Calculated properties

[r2SCAN] MgZnSSe (space group P3m1, trigonal), at 3 GPa: conduction-band effective mass = 0.22 mₑ
[PBEsol] Zn2ScAl3O8 (space group R-3m, rhombohedral): conduction-band effective mass = 0.35 mₑ
[PBEsol] Cd6Se5Te (space group Cm), +1.6% biaxial strain in the (100) plane: conduction-band effective mass = 0.06 mₑ
[PBEsol] HfTiO4 (space group Pmn2_1, orthorhombic), at 2 GPa (remark: doubtful): conduction-band effective mass = 1.57 mₑ
[PBEsol] Cs2SnBr3I3 (space group Fmm2), +1.5% shear strain between [001] and [010] (remark: doubtful: the gap is so narrow that the bands may be inverted): conduction-band effective mass = 0.23 mₑ
[PBE] Zr3GeO8 (space group Pmmm, orthorhombic), +3% uniaxial strain along [010]: conduction-band effective mass = 0.33 mₑ
[PBEsol] Li4TeSeO8 (space group Amm2, orthorhombic), +3% biaxial strain in the (001) plane, other dimensions held: conduction-band effective mass = 0.71 mₑ
[r2SCAN] CuBiSCl2 (space group Cmcm, orthorhombic), +2% uniaxial strain along [100]: conduction-band effective mass = 0.44 mₑ
[PBE] Sc2YAl3N6 (space group C2/m, monoclinic): conduction-band effective mass = 0.29 mₑ
[r2SCAN] Na4HgSb2 (space group R-3m, rhombohedral) (remark: doubtful): conduction-band effective mass = 0.20 mₑ
[PBE] CdBeSSe (space group P3m1, trigonal): conduction-band effective mass = 0.17 mₑ
[PBE] monoclinic LiYO2 (space group P21/c), +1.2% biaxial strain in the (001) plane: conduction-band effective mass = 0.47 mₑ
[PBE] CuSbCl4 (space group C2/m): conduction-band effective mass = 0.71 mₑ
[PBEsol] Tl2ClBr (space group R-3m) (remark: doubtful): conduction-band effective mass = 0.30 mₑ
[r2SCAN] Ba3SnTa2O9 (space group P-3m1, trigonal) (remark: doubtful): conduction-band effective mass = 1.44 mₑ
[vdW-DF-C09] CuAlGeSe4 (space group I-4, tetragonal), +2% biaxial strain in the (100) plane (remark: doubtful): conduction-band effective mass = 0.15 mₑ